First-principles data

[r²SCAN+rVV10] clean In0.5Ga0.5As(110), surface Ga atom (bonded to 3 As, and to N of the adsorbate; 0.5 Å below the adsorbate-free surface's top heavy atom) beside intact adsorbed pyridine, adsorption density 0.69 nm⁻² (remark: the alloy is an ordered stand-in): shortest bond length Ga-As = 2.46 Å, longest bond length Ga-As = 2.48 Å, bond length Ga-N (to the adsorbate) = 2.10 Å